* indium nitride, Zn dopant on an In site (ZnIn), each chemical potential set to the energy per atom of the pure element: rev-vdW-DF2 with HSE06 band edges (remark: an unsure finite-size correction; not checked against measurements) formation energy (EF = Eg/2) 1.58 eV, favored charge state for the Fermi level at the gap center -1 e
* rhombohedral yttrium oxyfluoride, Si interstitial defect (Si_i), each chemical potential set to the energy per atom of the pure element: rev-vdW-DF2 with HSE06 band edges (remark: a lower state may be missing; the guest may have taken a host atom's site; an unsure finite-size correction; not checked against measurements) formation energy (EF = Eg/2) 4.15 eV, favored charge state for the Fermi level at the gap center 4 e